am-InGaZnO<sub>4</sub>, O atom (bonded to 2 In, 1 Ga and 1 Zn; 3.34 Å from the defect) at an O vacancy (charge 0; the missing O was bonded to 1 In, 1 Ga and 1 Zn; nearest metals Ga at 1.8 Å, In at 2.1 Å, Zn at 2.4 Å, Ga at 2.8 Å and Ga at 3.2 Å); r²SCAN (remark: not checked against measurements; a learned potential made the glass; it may ionize in a larger cell; with the core hole its sign may differ); initial-state O 1s core-level binding energy shift relative to the O average in the defect-free film: 0.02 eV; initial-state O 1s core-level shift (CLS) from the same atom's binding energy in the pristine structure: 0.11 eV